DFT results

formula  symmetry  case  theory  remark  result
hydrogenated amorphous silicon carbonitride (SiCN:H) with 39% H (modelled as Si36N22C28H54)  -  reaction Si-CH3 + HCl → Si-Cl + CH4 of one molecule with one Si-CH3 bond, at one 1.87 Å bond picked as typical, with the attacked Si bonded to 4 C, and the leaving C to 3 H and 1 Si at angles of 111°, 111° and 112° to the bond  r²SCAN+rVV10  barely checked against measurements; the glass is a bond-switching model; probably about 0.2 eV too low, to judge by coupled cluster on molecules; a higher saddle may lie on the way  transition-state energy (relative to the free gas and the empty glass) 1.41 eV; activation barrier (from the molecule's lowest state beside the bond) 2.02 eV
reaction Al(Me-amd)(C2H5)* → Al(C2H5)* + Me-amd* on Al-terminated RuAl(100)  -  Me-amd: N,N'-dimethylacetamidinate  rev-vdW-DF2  this method missed its lab check  activation barrier from the adsorbed reactant 0.71 eV
Ru(0001)-(2×2) with 0.25 ML of O in hcp sites  -  Ru atom (in C10H9Ru; bonded to 10 C) of the adsorbed product of the step RuCp2 → C10H9Ru* + H* (RuCp2 dissociates at a C-H bond of a ring), coverage 0.99 per nm²  PBEsol ΔSCF on r²SCAN+rVV10 geometries  not checked against measurements; the product may have lower forms; less sure for a transition metal in a compound  core-level Ru 3d5/2 binding-energy shift (relative to Ru bonded to 10 C in gaseous RuCp2, after adding the adsorbate-free surface's work function) -0.41 eV
Cu substituting for Co at the coincidence interface of Si-terminated CoSi2(111) with N-terminated WC-type TaN(0001)  -  one solute atom per 0.86 nm², matched at 7:12 surface cells, rotated by 10.9°, TaN strained by -2.2% and -2.2%  DFT (PBEsol)  not checked against measurements; an idealized interface, with no sites tried inside the TaN; a lower structure may exist; the clean interface may be only metastable  segregation energy from a substitutional site in bulk CoSi2 (negative if bound) (most stable site) -0.23 eV
Heusler LiAg2In  Fm-3m  -  r2SCAN meta-GGA  not checked against measurements  squared Drude plasma energy 69.2 eV²
the aqueous equilibrium [Zn(H2PO4)(H2O)5]⁺ + H2PO4⁻ ⇌ [Zn(H2PO4)2(H2O)3] + 2 H2O  -  ligand, in any protonation state: phosphate  PBE0-D3(BJ)/SMD//B3LYP-D4 with no outer waters  the same calculation in ωB97M-V/SMD missed its lab check; the method's mean absolute error on like measurements is 8.8 log units  log10 of the binding constant at 25 °C 6.6
amorphous In-Ga-Zn oxide (In:Ga:Zn = 1:3:2)  -  Zn atom (neighbours O at 1.91, 1.94, 1.97 and 2.07 Å; nearest metal Zn at 2.81 Å; 4.31 Å from the defect) at an O vacancy (charge +1; the missing O was bonded to 2 Ga and 1 Zn; nearest metals Ga at 1.7 Å, Zn at 2.9 Å, Ga at 3.0 Å, Ga at 3.1 Å and Ga at 3.3 Å)  LAK on r²SCAN geometries  a learned potential made the glass; this form is never the stable one in HSE06  net s spin on the atom (in its PAW sphere) 0.002 electrons; net p spin on the atom (in its PAW sphere) 0.002 electrons; net d spin on the atom (in its PAW sphere) 0.001 electrons
SiHF(a) → SiF(a) + H(a) on the Rh(211) facet  -  -  RPBE//rev-vdW-DF2  not checked against measurements  reaction energy (each species adsorbed separately) -1.23 eV
gaseous YC12H42N3Si6 in the saturated vapor over solid Y2(C4H14NSi2)6 (C4H14NSi2 has SMILES C[SiH](C)[N-][SiH](C)C)  -  molecular crystal, space group P-1, 2 formula units per primitive cell  r²SCAN+rVV10//rev-vdW-DF2  the same calculation in rev-vdW-DF2 missed its lab check on differences between like compounds; melting and decomposition are ignored  mole fraction (at the temperature where the vapor pressure is 1 Torr) 1
CH$_{3}$NH(a) → CH$_{3}$N(a) + H(a) on the Co(0001) facet  -  -  optB88-vdW//rev-vdW-DF2  not checked against measurements  reaction energy (each species adsorbed separately) -0.63 eV
dissociative ionization of gas-phase WO$_{2}$(OH) by electron impact to give WO(OH)⁺ + O + 2e⁻  -  -  B2GP-PLYP-D3(BJ)//ωB97X-D3(BJ)  not checked against measurements  thermochemical threshold energy at 0 K 15.34 eV
isolated neutral Nb–Cs atom pair  -  lowest electronic state found, relative to the separate atoms  scalar-relativistic r²SCAN  not checked against measurements  interaction energy (0.35 Å apart) 8588.1 eV; interaction energy (0.4 Å apart) 5908.4 eV; interaction energy (0.45 Å apart) 4252.8 eV; interaction energy (0.5 Å apart) 3164.3 eV; interaction energy (0.6 Å apart) 1819.9 eV; interaction energy (0.7 Å apart) 1060.0 eV
amorphous In-Ga-Zn oxide (In:Ga:Zn = 1:2:1)  -  Ga atom (bonded to 4 O; 3.90 Å from the defect) at an O vacancy (charge +2; the missing O was bonded to 2 Ga and 1 Zn; nearest metals Zn at 2.2 Å, Ga at 2.3 Å, Ga at 2.6 Å, Zn at 3.3 Å and Zn at 3.5 Å)  r2SCAN meta-GGA  not checked against measurements; a learned potential made the glass; without the cell's charged background, about 0.2 eV higher per unit of positive charge; with the core hole its sign may differ  initial-state Ga 1s binding-energy shift (relative to its element's mean in the defect-free film) -0.24 eV; initial-state Ga 1s binding-energy shift (relative to the same atom without the defect) -0.12 eV
substitutional CH on the S site in a freestanding 2H-MoS$_{2}$ monolayer  -  -  HSE06 hybrid DFT  depends on the cell's size; such values missed their lab check  transition level above valence band (+1/0) -0.23 eV; transition level below conduction band (+1/0) 2.46 eV; transition level relative to the vacuum level (+1/0) -6.61 eV
the gas-phase ion-pair formation e⁻ + Zr(vinyl)(OMe)3 → Zr(vinyl)(OMe)2⁺ + OCH3⁻ + e⁻  -  -  B2GP-PLYP-D3(BJ)//ωB97X-D3(BJ)  not checked against measurements  thermochemical threshold energy at 0 K 9.20 eV
bare Ir(111) slab  -  N atom (in N2; bonded to N, and to Ir of the surface) of reacted N2O (split into N2 (on Ir) and O (on Ir)), coverage 0.98 per nm²  RPBE ΔSCF on r²SCAN+rVV10 geometries  not checked against measurements; other products may be lower  core-level N 1s binding-energy shift (relative to N bonded to N and O in gaseous N2O, after adding the adsorbate-free surface's work function) -6.41 eV
H$_{3}$PO$_{4}$-assisted aqueous reaction Si(OSiH$_{3}$)$_{2}$(NH$_{2}$)-NHSiH$_{3}$ + H2O (Si–N cleavage, Si oxynitride cluster model)  -  3 further explicit waters, etchant at 1 mol/L, associative path  ωB97M-V/C-PCM//B3LYP-D4  this method missed its lab check  Gibbs energy of the product complex relative to the separated reactants (25 °C) -12.2 kJ/mol
elementary step SiFCH₃* + * → SiCH₃* + F* on CoSi₂(111) with Si termination  -  -  harmonic transition-state theory on optB88-vdW//rev-vdW-DF2  the same calculation in rev-vdW-DF2 missed its lab check on barriers  log10 of the forward rate constant in s⁻¹ (200 °C) 4.2; log10 of the forward rate constant in s⁻¹ (300 °C) 5.7; log10 of the forward rate constant in s⁻¹ (400 °C) 6.8; log10 of the backward rate constant in s⁻¹ (300 °C, per site at unit coverages) 7.9
OH-terminated amorphous Al$_{2}$O$_{3}$ (7.2 OH nm⁻²)  -  reaction [CH3O3S]* + MoCl5 → Cl* + [CH3O3S]MoCl4 at a full inhibitor layer of methanesulfonic acid (bound by MeSO3H + OH* → CH3SO3* + H2O; 3.6 per nm²), 1.11 nm² cell  HSE06-D3(BJ)//r²SCAN+rVV10  not checked against measurements; in the adsorbed product the ligand only bridges to the surface; one patch of a glass that a learned potential made; the slab has a lower form  reaction energy (from the separated reactants to the adsorbed products) -0.79 eV
polar orthorhombic hafnium oxide  Pca2$_{1}$  interstitial H diffusion, path: the lowest for long-range travel along one line, charge -1  DFT (PBEsol)  not checked against measurements  migration barrier 0.77 eV; migration volume (positive if pressure raises the barrier) -2.1 Å³; slope of the migration barrier with tensile biaxial strain in the (001) plane 102 meV/%; slope of the migration barrier with tensile strain under uniaxial stress along [100] -11 meV/%
α-quartz SiO2(10-10) with 7.6 vicinal silanols per nm²  -  reaction O-H* + HfCl4 → O-HfCl3* + HCl (first ligand exchange), 1.31 nm² cell  r²SCAN+rVV10  -  Bader charge of the reacting Hf atom at the transition state 2.48 e; Bader charge of the reacting Cl atom at the transition state -0.35 e
C$_{2}$H$_{4}$* dissociation to CH$_{2}$CH* + H* on O/Mo(110) with 8.0 O atoms/nm²  -  1.12 nm² cell  r²SCAN+rVV10//rev-vdW-DF2  the same calculation in rev-vdW-DF2 missed its lab check on clean surfaces' barriers; the layer rearranges into a higher form than its reference, and a lower one may exist; any barrier to entering the layer is left out  energy of the transition state relative to the gas-phase reactant -0.71 eV
single Rh atom on unsupported monolayer hexagonal BN with one B vacancy at 6% equibiaxial tensile strain  -  -  RPBE on r²SCAN+rVV10 geometries  the same calculation in r2SCAN+rVV10 missed its lab check  binding energy (at its deepest site, against the free atom, positive if bound) 7.94 eV; energy relative to the free atom (at the transition state for passing through) -6.73 eV; energy relative to an adatom on the pristine sheet (at its deepest site) -6.88 eV; energy relative to an adatom on the pristine sheet (at the transition state for passing through) -5.68 eV
amorphous mixed oxide of indium, gallium and zinc in the atomic proportions 1:1:4  -  Zn atom (bonded to 5 O; 3.96 Å from the defect) at interstitial H (charge +1; as a hydroxyl; nearest metals In at 2.5 Å, Zn at 2.5 Å, Zn at 2.5 Å, Zn at 2.7 Å and In at 2.8 Å)  r2SCAN meta-GGA  not checked against measurements; a learned potential made the glass; includes a lasting rearrangement of the glass; without the cell's charged background, about 0.2 eV higher per unit of positive charge; with the core hole its sign may differ  initial-state Zn 1s binding-energy shift (relative to its element's mean in the defect-free film) -0.39 eV; initial-state Zn 1s binding-energy shift (relative to the same atom without the defect) -0.06 eV
N_O in a-InGaZnO$_{4}$ (cooling rate 3 K/ps)  -  at an O site originally bonded to Ga at 1.89 Å, Ga at 1.89 Å, Ga at 1.92 Å  r2SCAN meta-GGA  a learned potential made the glass; not checked against measurements, and a related check on crystals missed; a single hole may be bound too weakly; one site in one model; includes a lasting rearrangement of the glass  transition level below conduction band (+1/0) 0.46 eV; transition level below conduction band (0/-1) 0.87 eV; transition level above valence band (+1/0) 0.97 eV; transition level above valence band (0/-1) 0.56 eV
HF-induced Ge–H bond rupture in Ge(OH)$_{3}$-H in aqueous media  -  3 further explicit waters, etchant at 1 mol/L, associative path  LC-ωPBE-D3(BJ)/SMD//B3LYP-D4  this method missed its lab check  Gibbs energy of the reactant complex relative to the separated reactants (25 °C) 25.5 kJ/mol; Gibbs energy of the first transition state relative to the separated reactants (Ge-F forms and 2 H transfers, 25 °C) 48.3 kJ/mol; Gibbs energy of the intermediate relative to the separated reactants (adduct, 25 °C) 46.5 kJ/mol; Gibbs energy of the second transition state relative to the separated reactants (Ge-H breaks and H transfer, 25 °C) 127.2 kJ/mol; Gibbs energy of the product complex relative to the separated reactants (25 °C) 0.3 kJ/mol
the gas-phase dissociative ionization e⁻ + Si(allyl)Me3 → Si(allyl)Me2 + CH3⁺ + 2 e⁻  -  -  r²SCAN-D4//ωB97X-D3(BJ)  not checked against measurements  thermochemical threshold energy at 0 K 13.62 eV
the aqueous cleavage of the Si-Si bond of SiH2F-SiH3 (a cluster model of silicon) by F⁻  -  3 further explicit waters, etchant at 1 mol/L, associative path  LC-ωPBE-D3(BJ)/SMD//B3LYP-D4  this method missed its lab check; no saddle was found, so a constrained structure stands in for it  Gibbs energy of the first transition state relative to the separated reactants (Si-F forms, 25 °C) 31.3 kJ/mol; Gibbs energy of the third transition state relative to the separated reactants (Si-O forms, 25 °C) 89.3 kJ/mol
an O vacancy near the interface of amorphous SiO2 on amorphous InGaZnO4 (model 2)  -  5.4 Å into the amorphous SiO2 from interface 1, total charge 0, reaction: Si-Si + HCl → Si-Cl + H-Si  r2SCAN meta-GGA  one path at one site in one model; may include a change elsewhere in the stack; not checked against measurements  forward barrier 1.66 eV; reverse barrier 1.39 eV; reaction energy (final less initial state) 0.27 eV
neutral H-loss channel leading to rearranged BH(AsH$_{3}$)⁻ in gas-phase DEA to BH$_{2}$(AsH$_{3}$)  -  -  B2GP-PLYP-D3(BJ)//ωB97X-D3(BJ)  not checked against measurements; the neutral has a lower form  thermochemical threshold energy at 0 K 0.50 eV
I2 adspecies on the Si termination of tetragonal WSi$_{2}$(112)  -  -  detailed balance with unit sticking on r²SCAN+rVV10//rev-vdW-DF2  the same calculation in rev-vdW-DF2 missed its lab check on binding energies; some starts fell apart, so it may be short-lived  log10 of the desorption rate constant in s⁻¹ (200 °C) 1.3; log10 of the desorption rate constant in s⁻¹ (300 °C) 3.7; log10 of the desorption rate constant in s⁻¹ (400 °C) 5.4
dissociative electron attachment to gas-phase InF producing In⁻ and F  -  -  PBE0-D3(BJ)//ωB97X-D3(BJ)  not checked against measurements; an atom's spin-orbit lowering may be too small  thermochemical threshold energy at 0 K 4.85 eV